Calculations on theta-aluminium oxide (100) (17.4 Å thick) with r2SCAN meta-GGA yield a γ_surf of 0.80 J m⁻². As measured, Al2O3 (phase not stated) has a mean surface energy of 0.905 J/m² (polycrystal). With DFT (PBEsol), we obtain for Sr2MgB2O6 (100) (C2/m, monoclinic) (8.0 Å thick) an electron affinity of 1.12 eV. With DFT (PBEsol), we obtain for magnesia (MgO) a lattice parameter a of 4.218 Å, a mass per unit volume of 3.567 g/cm^3, an average nearest-neighbor distance of 2.109 Å and a closest atom–atom distance of 2.109 Å. In experiments on MgO (Fm-3m), a = 4.21 Å (rock-salt, 298 K) and the density is 3.58 g/cm³ (magnesia). Calculations on the (001) surface of PdSn4 (Ccce) (9.6 Å film) with DFT (PBE) yield a WF of 4.35 eV.